Formula	Symmetry	System	Functional	Remark	Result
VRu3Si2	#123	neutral Ru antisite on the vanadium site, supercell of 24 atoms	DFT-r2SCAN	-	DOS near EF (about ±0.4 eV) 0.336 states/eV per atom; spin polarisation in the vicinity of the Fermi level 13.96 %; net spin magnetisation per cell 1.533 Bohr magnetons; largest on-site spin moment 0.861 Bohr magnetons
Zr8C4N3O	#166	neutral Zr vacancy (next to 3 C and 3 N), supercell of 32 atoms	MVS	-	DOS near EF (about ±0.4 eV) 0.220 states/eV per atom
Ti2TaAg3Al6	#107	neutral Ti antisite on the Ta site, supercell of 48 atoms	DFT-r2SCAN	-	DOS near EF (about ±0.4 eV) 0.603 states/eV per atom
Cu4TeSe5	Pmmn	P substituting for Se (next to 4 Cu), 1 in 20	WC	-	DOS near EF (about ±0.4 eV) 0.562 states/eV per atom
Y9Al3N2	P-3m1	neutral N interstitial, 28-atom cell	DFT-r2SCAN	-	DOS near EF (about ±0.4 eV) 0.524 states/eV per atom
AgBrCl	-	neutral Ag vacancy in a sheet, supercell of 36 atoms	optB88-vdW	-	DOS near EF (about ±0.4 eV) 0.763 states/eV per atom
La6In2CO	Fm-3m	Sc substituting for In, 1 in 8	SCAN+rVV10	-	DOS near EF (about ±0.4 eV) 0.659 states/eV per atom
B1 TiC	-	Ti-site Ca, 1-in-16 replacement	DFT-HSE06	-	DOS near EF (about ±0.4 eV) 0.180 states/eV per atom
CrCo4	#12	neutral H interstitial, supercell of 30 atoms	r²SCAN+rVV10	doubtful: the cells may be in different spin or electronic states, so their differences needn't come from the stated change	DOS near EF (about ±0.4 eV) 0.933 states/eV per atom; spin polarisation in the vicinity of the Fermi level -53.58 %; net spin magnetisation per cell 33.47 Bohr magnetons; largest on-site spin moment 2.761 Bohr magnetons
AlB2-type TaB2	P6/mmm	Hf substituting for Ta, 1 in 8	WC	-	DOS near EF (about ±0.4 eV) 0.306 states/eV per atom
NbS	#187	S-site Se, Se doping level: 12.5%	v2-sregTM	doubtful: the cells may differ in a second way, such as a distortion that only some of them made, so their differences needn't come from the stated change	DOS near EF (about ±0.4 eV) 0.606 states/eV per atom
In5N3P2	#160	neutral N vacancy (site 1 of 3), supercell of 30 atoms	mBEEF	-	DOS near EF (about ±0.4 eV) 0.145 states/eV per atom
NbMo3S4Se4	-	Fe substituting for Mo (next to 2 S and 4 Se) in a sheet, 11.1% Fe	DFT-PBEsol	-	DOS near EF (about ±0.4 eV) 0.231 states/eV per atom
Hf6FeSn2	#189	-	r²SCAN+rVV10	-	DOS near EF (about ±0.4 eV) 0.788 states/eV per atom
Cu2Sb-type MnAlGe	#129	Ge-site Sb, 1-in-8 replacement	DFT-HSE06	-	DOS near EF (about ±0.4 eV) 0.307 states/eV per atom; spin polarisation in the vicinity of the Fermi level -17.45 %; net spin magnetisation per cell 29.56 Bohr magnetons; largest on-site spin moment 3.943 Bohr magnetons
Pt8In2P	#123	neutral In self-interstitial, supercell of 33 atoms	DFT-PBEsol	-	DOS near EF (about ±0.4 eV) 0.338 states/eV per atom
Co2TiO4	Imma	Zr substituting for Ti, 1 in 4	DFT-PBEsol	not the ground state; doubtful: the moment doesn't fit the electron count, so bands are partly filled on this k-mesh	DOS near EF (about ±0.4 eV) 0.691 states/eV per atom; spin polarisation in the vicinity of the Fermi level -60.12 %; net spin magnetisation per cell 23.88 Bohr magnetons; largest on-site spin moment 2.507 Bohr magnetons
FePt2Ni	#123	Ni-site Cd, Cd doping level: 25%	HSEsol	-	DOS near EF (about ±0.4 eV) 0.315 states/eV per atom; spin polarisation in the vicinity of the Fermi level -40.31 %; net spin magnetisation per cell 20.75 Bohr magnetons; largest on-site spin moment 3.720 Bohr magnetons
Ge3Si	#148	neutral Ge self-interstitial, supercell of 64 atoms	DFT-HSE06	doubtful: the cell, or its vacuum, may be too small for this result	DOS near EF (about ±0.4 eV) 0.195 states/eV per atom
CuHf2Bi3	P-4m2	Pd substituting for Cu, 1 in 4	DFT-PBEsol	-	DOS near EF (about ±0.4 eV) 0.579 states/eV per atom
RuAl6Si2	#157	neutral Si vacancy, supercell of 27 atoms	DFT (LDA)	-	DOS near EF (about ±0.4 eV) 0.376 states/eV per atom
Ca2Cu4Zn3Al	#115	neutral Zn vacancy (5-fold site), supercell of 30 atoms	SOGGA11	-	DOS near EF (about ±0.4 eV) 0.447 states/eV per atom
Sr2Zn2GeSn	#187	Ge-site Al, 1-in-4 replacement	SOGGA	-	DOS near EF (about ±0.4 eV) 0.342 states/eV per atom
Al4Zr2C5	#166	Al-site Bi (site 1 of 2), 1-in-12 replacement	DFT-r2SCAN	-	DOS near EF (about ±0.4 eV) 0.076 states/eV per atom
Pd12SnBiAs2	#10	-	BLYP	-	DOS near EF (about ±0.4 eV) 0.564 states/eV per atom
HfPd2In	P4/mmm	under +1.6% of biaxial strain in the (001) plane (on the ordered crystal's own axes)	HISS	-	DOS near EF (about ±0.4 eV) 0.370 states/eV per atom
SnGe3	R3m	P substituting for Ge (next to 4 Ge), 16.7% P	DFT (LDA)	-	DOS near EF (about ±0.4 eV) 0.181 states/eV per atom
PdAl2	#225	-	DFT-PBEsol	-	DOS near EF (about ±0.4 eV) 0.384 states/eV per atom
CaNi3CuB	P6/mmm	Mn substituting for Cu, 1 in 6	DFT-r2SCAN	-	DOS near EF (about ±0.4 eV) 0.370 states/eV per atom; spin polarisation in the vicinity of the Fermi level -3.07 %; net spin magnetisation per cell 4.413 Bohr magnetons; largest on-site spin moment 3.989 Bohr magnetons
MgGd3O	R-3m	Ca substituting for Mg, 1 in 6	DFT-r2SCAN	-	DOS near EF (about ±0.4 eV) 0.773 states/eV per atom; spin polarisation in the vicinity of the Fermi level -1.26 %; net spin magnetisation per cell 0.625 Bohr magnetons; largest on-site spin moment 7.263 Bohr magnetons
Ti5Ge3	P63/mcm	Pt substituting for Ge, 1 in 12	DFT-r2SCAN	-	DOS near EF (about ±0.4 eV) 0.731 states/eV per atom
W2FeB2	#127	B-site C, 1-in-12 replacement	TM	-	DOS near EF (about ±0.4 eV) 0.468 states/eV per atom; spin polarisation in the vicinity of the Fermi level -18.20 %; net spin magnetisation per cell 10.59 Bohr magnetons; largest on-site spin moment 1.665 Bohr magnetons